rhombohedral MnNiSe3 in R-3, no. 148 was studied in PBEsol+DMFT (remark: not the ground state), where its largest screened d-shell local moment in the paramagnetic phase equals 2.767 Bohr magnetons and its largest unscreened (instantaneous) d-shell local moment equals 3.117 Bohr magnetons.
Within PBEsol+DMFT, monoclinic Cl4CrI2V in C2/m, no. 12 (remark: not the ground state) is found to have a largest screened d-shell local moment in the paramagnetic phase of 3.046 Bohr magnetons and a largest unscreened (instantaneous) d-shell local moment of 3.232 Bohr magnetons.
Within PBEsol+DMFT, MnHfF6 in R-3 is found to have a largest screened d-shell local moment in the paramagnetic phase of 4.914 Bohr magnetons and a largest unscreened (instantaneous) d-shell local moment of 4.923 Bohr magnetons.
Within PBEsol+DMFT, trigonal Ca2Nb3O9Sr in P-3m1, no. 164 is found to have a largest screened d-shell local moment in the paramagnetic phase of 0.160 Bohr magnetons, a largest unscreened (instantaneous) d-shell local moment of 1.496 Bohr magnetons and a quasi-particle mass in units of the bare band mass of 1.200.